Relaxed structures from a DFT study of Pt(MeCp)Me3 adsorbed on a free sheet of graphene

They can include metastable forms and reference structures, such as a clean host or a free molecule. Learned potentials proposed many of the starting structures, and made any amorphous part.

A slab (C59H16Pt), relaxed in r2SCAN+rVV10 with the first atom held:
76
Lattice="12.2736 0 0 -6.1368 10.6293 0 0 0 21" pbc="T T F"
C 0 0 5.001
C 2.455 0 5.028
C 4.91 0 5.033
C 7.366 0 5.018
C 9.82 0 4.993
C 0.001 1.417 5.005
C 2.455 1.417 5.029
C 4.91 1.417 5.033
C 7.365 1.417 5.021
C 9.82 1.416 4.997
C -1.226 2.125 5.002
C 1.228 2.126 5.021
C 3.683 2.126 5.033
C 6.138 2.126 5.029
C 8.593 2.125 5.011
C -1.226 3.543 5.014
C 1.228 3.543 5.025
C 3.683 3.543 5.031
C 6.138 3.543 5.028
C 8.593 3.543 5.018
C -2.454 4.252 5.019
C 0.001 4.252 5.023
C 2.455 4.252 5.029
C 4.91 4.252 5.029
C 7.365 4.252 5.025
C -2.454 5.669 5.026
C 0.001 5.669 5.027
C 2.456 5.669 5.025
C 4.91 5.669 5.022
C 7.365 5.669 5.025
C -3.681 6.378 5.027
C -1.227 6.378 5.029
C 1.228 6.378 5.026
C 3.683 6.378 5.018
C 6.137 6.378 5.02
C -3.682 7.795 5.027
C -1.227 7.795 5.031
C 1.229 7.795 5.022
C 3.683 7.795 5.005
C 6.137 7.795 5.009
C -4.909 8.504 5.018
C -2.454 8.504 5.031
C 0.001 8.504 5.028
C 2.456 8.504 5.01
C 4.91 8.504 4.996
C -4.91 9.921 5.015
C -2.454 9.921 5.033
C 0.001 9.921 5.028
C 2.456 9.921 5.004
C 4.91 9.921 4.99
H 9.74 2.634 7.569
H 6.422 8.798 8.133
H 3.817 8.165 8.242
C 5.603 9.494 8.23
C 11.846 0.293 8.314
H 0.488 0.866 8.29
C 4.228 9.163 8.274
C 10.538 0.836 8.407
C 3.477 10.373 8.398
H 2.401 10.457 8.432
C 10.185 2.281 8.503
H -1.205 2.888 8.704
H 9.46 2.461 9.299
Pt 4.789 10.124 10.311
H -5.219 9.065 11.091
H 2.856 8.614 11.214
H 10.795 1.847 11.433
H 0.885 0.163 11.53
H 4.419 7.791 11.454
C 3.89 8.742 11.539
C 6.444 9.867 11.51
C 10.348 0.889 11.707
H 9.26 0.973 11.695
H 6.162 9.601 12.528
H 3.898 9.061 12.58
H 10.673 0.624 12.713

A slab (C59H16Pt), relaxed in r2SCAN+rVV10 with the first atom held:
76
Lattice="12.2736 0 0 -6.1368 10.6293 0 0 0 21" pbc="T T F"
C 0 0 5.001
C 2.455 0 4.999
C 4.91 0 4.993
C 7.364 0 4.988
C 9.819 0 4.992
C 0 1.417 4.995
C 2.455 1.417 4.997
C 4.91 1.417 4.988
C 7.364 1.417 4.974
C 9.818 1.417 4.978
C -1.228 2.125 4.981
C 1.227 2.126 4.995
C 3.682 2.126 4.991
C 6.137 2.126 4.973
C 8.591 2.126 4.962
C -1.228 3.543 4.969
C 1.228 3.543 4.988
C 3.683 3.543 4.986
C 6.137 3.543 4.962
C 8.591 3.542 4.951
C -2.455 4.251 4.955
C 0 4.251 4.976
C 2.455 4.251 4.989
C 4.91 4.251 4.974
C 7.364 4.251 4.953
C -2.455 5.668 4.958
C 0 5.669 4.977
C 2.455 5.669 4.99
C 4.91 5.668 4.979
C 7.364 5.668 4.958
C -3.683 6.377 4.959
C -1.227 6.377 4.973
C 1.228 6.377 4.989
C 3.682 6.377 4.99
C 6.137 6.377 4.974
C -3.682 7.794 4.977
C -1.227 7.795 4.985
C 1.228 7.795 4.994
C 3.682 7.794 4.995
C 6.137 7.794 4.988
C -4.91 8.503 4.989
C -2.455 8.503 4.987
C 0 8.503 4.993
C 2.455 8.503 4.997
C 4.909 8.503 4.996
C -4.909 9.921 4.999
C -2.454 9.921 4.995
C 0 9.921 4.993
C 2.455 9.921 4.993
C 4.909 9.921 4.999
H -1.155 4.81 7.527
H 9.414 3.09 7.612
H 6.32 5.041 7.576
H -3.199 6.745 7.583
H 7.946 2.187 8.046
H 6.169 3.32 7.992
C 8.769 2.787 8.44
C 6.321 4.321 8.397
C -0.927 5.125 8.545
H -0.147 5.89 8.485
C -3.166 6.441 8.619
H 9.344 2.179 9.142
H -0.518 4.271 9.085
H 5.502 4.553 9.081
C -2.137 5.666 9.227
Pt 8.112 4.484 9.4
H 7.264 7.378 9.49
C 8.16 6.792 9.635
H 6.791 2.313 10.179
C -2.459 5.521 10.607
C 7.245 3.148 10.71
C 8.595 6.23 10.856
H 6.474 3.664 11.285
H -1.864 4.995 11.338
H 8.012 2.768 11.386
H 8.09 6.308 11.807
